DFT results

We ran DFT (LDA) on V3Cr3Si2 (R32, No. 155) (remark: doubtful: it includes the strain energy of another functional's geometry) and found that its ΔE_mix vs. Pm-3n V3Si and Pm-3n Cr3Si is -59.02 meV/atom.